DFT results

compound, space group, functional, remark, ΔE_mix vs. R-3m Mg2Pt3Si and R-3m Zn2Pt3Si [meV/atom]
Mg3ZnPt6Si2, R3m, PET-OMAD-S (machine-learned potential), doubtful: the cell and its end members may not have kept one structure, -8.130
MgZn3Pt6Si2, R3m, DFT-LDA, doubtful: it includes the strain energy of another functional's geometry, -6.505